* Al4PAsSb2 (Cm), -1.5% uniaxial strain along [001]: RS-DDH calculated band-gap energy 1.42 eV
* SO$_{3}$ (sulphur trioxide) (P2$_{1}$/c, no. 14), +6.75% [001]/[010] shear strain: rev-vdW-DF2 harmonic average of the effective mass of holes over crystal directions 3.772 m_0, median optical excitation energy 10.13 eV, strain-induced change in total energy 1.668 meV per atom, shear stress 0.600 GPa
* ordered Pt$_{2}$CuSe$_{1.5}$S$_{1.5}$ (P3m1, no. 156): MACE-MPA-0 (machine-learned potential) (remark: without LO-TO splitting) highest Γ-point phonon frequency 315 cm-1
* ScCsSe$_{2}$ (R-3m, no. 166): r2SCAN formation enthalpy -1.85 eV/atom